DFT results

Si(100)-(2×1), with one OH and one H on each dimer, and every OH on the same side of the row, then modified (OH replaced by Cl: 3.4 per nm²), recoil ejection of SiCl from the surface, kick along the outward normal to the group SiCl as a whole, which has 3 Si-Si bonds to the surface and whose Si lies 1.95 Å below the highest atom, 1.18 nm² cell at 0 K / r²SCAN+rVV10 on r²SCAN geometries (remark: the same calculation in r2SCAN missed its lab check on differences between elements' cohesive energies) / unrelaxed removal energy of neutral SiCl (all atoms fixed): 6.53 eV